Calculated properties

Q: What does r²SCAN give for osmium in an interstitial position (Osᵢ) in Mo₂N in I4₁/amd?
A: The q_Bader(Os) is -0.79 e, the local magnetic moment on Os is 0 μ_B, the Ω_rel is 22.7 Å^3, the shortest Os-Mo interatomic distance is 2.32 Å and the shortest Os-N interatomic distance is 2.76 Å.

Q: What does r²SCAN give for osmium diffusion by exchange with a vacancy in W in Pm3̄n (on the W sublattice, in a pair with one W vacancy)?
A: The Bader atomic charge of osmium in the transition-state configuration is -0.90 e, the transition-state osmium magnetic moment is 0 μ_B, the saddle-point relaxation volume is -7.1 Å^3 and the minimum Os-W distance at the transition state is 2.50 Å.